Computed values

[r2SCAN+rVV10 with HSE06 band edges] LaN (100)/PtAs2 (100) heterostructure: valence band offset E_v(LaN) − E_v(PtAs2) = -0.56 eV, conduction band offset E_c(LaN) − E_c(PtAs2) = -0.59 eV
[r2SCAN+rVV10 with HSE06 band edges] P-4m2 Ga2AsP(001) [zincblende (100)] on Cmce Bi2TeO6(010) (remark: this method missed its lab check): valence band offset E_v(Ga2AsP) − E_v(Bi2TeO6) = 1.61 eV, conduction band offset E_c(Ga2AsP) − E_c(Bi2TeO6) = 0.44 eV
[r2SCAN+rVV10 with HSE06 band edges] InGaSb2 (001) [zincblende (100)]/Sr2TiO4 (001) heterostructure: valence band offset E_v(InGaSb2) − E_v(Sr2TiO4) = 3.44 eV, conduction band offset E_c(InGaSb2) − E_c(Sr2TiO4) = -0.01 eV
[r2SCAN+rVV10 with HSE06 band edges] ScF3 (100)/BiSe2 (100) heterostructure: valence band offset E_v(ScF3) − E_v(BiSe2) = -5.18 eV, conduction band offset E_c(ScF3) − E_c(BiSe2) = 2.91 eV
[r2SCAN+rVV10 with HSE06 band edges] cubic HfO2 (111)/SiC (111)B (F-43m) heterostructure: valence band offset E_v(HfO2) − E_v(SiC) = -3.96 eV, conduction band offset E_c(HfO2) − E_c(SiC) = -0.75 eV; vs measured: the interface of HfO2 with SiC (4H): conduction band offset 1.1 eV (HfO2's edge is the higher); the interface of SiC with HfO2 (amorphous): valence band offset 1.74 eV (in size, film, approximate)
[r2SCAN+rVV10 with HSE06 band edges] F-43m BP(111)B on R-3m KLaO2(0001): valence band offset E_v(BP) − E_v(KLaO2) = -0.88 eV, conduction band offset E_c(BP) − E_c(KLaO2) = -4.07 eV
[r2SCAN+rVV10 with HSE06 band edges] trigonal SiO2 (01-11)/cubic C (110) heterostructure: valence band offset E_v(SiO2) − E_v(C) = -2.95 eV, conduction band offset E_c(SiO2) − E_c(C) = -0.39 eV
[r2SCAN+rVV10 with HSE06 band edges] Cs2GeF6 (110)/cubic C (110) heterostructure: valence band offset E_v(Cs2GeF6) − E_v(C) = -3.47 eV, conduction band offset E_c(Cs2GeF6) − E_c(C) = 0.01 eV